When Cl on Si's site near Si on Hf's site in Hf1 Si2 in Cmcm is calculated with RPBE (remark: not checked against measurements), the formation energy relative to that of off-center Cl on Hf's site is -0.26 eV.